Calculated properties

crystal & symmetry & system & experimental value & functional & remark & result \\
\hline
MnPt$_5$ & Cmmm, #65 & under biaxial strain of +2% in the (010) plane & - & r2SCAN meta-GGA & - & average DOS within approximately ±0.2 eV of the Fermi level 0.820 states/eV per atom; spin polarisation in the vicinity of the Fermi level 20.76 %; maximum atom-resolved spin moment 4.180 μ_B; energy relative to the unstrained structure 10.21 meV/atom; mean in-plane stress (negative in compression) 5.106 GPa \\
Ti2TaCu3 & Pmmm & - & - & MACE-MPA-0 (machine-learned potential) & - & compression modulus 130 GPa \\
Ag2BiGaO4 & P-3m1 & - & - & HSE06 hybrid DFT & - & formation energy -0.79 eV atom⁻¹ \\
TaW2N3 & P63mc & - & - & MS1 & - & average DOS within approximately ±0.4 eV of the Fermi level 0.658 states/eV per atom \\
YNiBi & P6$_3$/mmc, #194 & - & - & HSE06 hybrid DFT & without LO-TO splitting & highest phonon wavenumber at q = 0 (without LO–TO splitting) 201 1/cm \\
Cs$_4$PdPtH$_4$ & Cmmm, #65 & - & - & HSE06 hybrid DFT & - & formation energy -0.34 eV atom⁻¹ \\
Hf$_3$Co$_4$Zn & R$\bar{3}$m, #166 & - & - & rev-vdW-DF2 & doubtful: it includes the strain energy of another functional's geometry & formation energy -0.40 eV atom⁻¹ \\
CsNaS & P-6m2 & - & - & HSE06 hybrid DFT & - & calculated E$_{gap}$ 2.86 eV \\
Cu3PSe4 & P-43m & - & - & SCAN & - & average DOS within approximately ±0.2 eV of the Fermi level 0.306 states/eV per atom \\
Ca$_2$Au & Cmce, #64 & +0.5% strain applied along the [100] axis & - & HSE06 hybrid DFT & - & average DOS within approximately ±0.2 eV of the Fermi level 0.610 states/eV per atom \\
orthorhombic CsPbBr$_3$ & Pnma, #62 & - & a = 5.874 Å (perovskite, on the paper's own axes), density = 4.86 g/cm³ (orthorhombic) & r2SCAN meta-GGA & - & cell parameter a 9.849 angstrom; cell parameter along the b axis 4.612 angstrom; cell parameter along the c axis 16.94 angstrom; ρ 5.005 g/cm³; average nearest-neighbor distance ⟨d$_{NN}$⟩ 3.116 angstrom; minimum first-shell coordination distance d$_{min}$ of Cs 3.701 angstrom \\
NbWCN & Amm2, #38 & - & - & r2SCAN meta-GGA & - & cell parameter a 2.934 angstrom; cell parameter along the b axis 5.716 angstrom; cell parameter along the c axis 10.18 angstrom; ρ 11.78 g/cm³; average nearest-neighbor distance ⟨d$_{NN}$⟩ 2.185 angstrom \\